Simulation summary

wurtzite GaN (space group P63mc), P on N's site next to interstitial F, charge 0, spin 1/2, about Cs symmetry, nucleus: Ga with 3 N at 1.92 to 1.95 Å, 1 F at 2.11 Å and 1 P at 2.35 Å, 2.35 Å from the atom with the most spin
functional: r²SCAN on HSE06 geometries
remark: this charge is never the stable one; the isotropic part lacks core polarization; in a test radical the isotropic part was over 25% off the all-electron value
⁶⁹Ga isotropic hyperfine coupling: 10.6 MHz
dipolar hyperfine coupling T(⁶⁹Ga) (A∥ = A_iso + 2T): 20.2 MHz

beta-Ga2O3 (space group C2/m), N on O's site next to a vacancy of O, charge +2, spin 1/2, on the O site with 4 Ga at a mean 2.01 Å and the O site with 3 Ga at a mean 1.87 Å, about C1 symmetry, nucleus: Ga with 3 O at 1.83 to 1.87 Å and 1 N at 1.90 Å, 1.9 Å from the atom with the most spin
functional: DD-PBE0 on HSE06 geometries
remark: the isotropic part lacks core polarization
⁶⁹Ga isotropic hyperfine coupling: -118 MHz
dipolar hyperfine coupling T(⁶⁹Ga) (A∥ = A_iso + 2T): 2.81 MHz

IGZO (space group P2/m, #10), lithium dopant on a zinc site complexed with a nitrogen dopant on an oxygen site, Ga and Zn ordered in rows, charge +1, spin 1/2, on the O site with 2 Ga and 2 Zn at a mean 2.03 Å, about C1 symmetry, nucleus: Ga with 3 O at 1.82 to 1.84 Å and 1 N at 1.90 Å, 1.9 Å from the atom with the most spin
functional: PBEsol on HSE06 geometries
remark: this charge is never the stable one; the isotropic part lacks core polarization
⁶⁹Ga isotropic hyperfine coupling: -50.0 MHz
dipolar hyperfine coupling T(⁶⁹Ga) (A∥ = A_iso + 2T): 2.77 MHz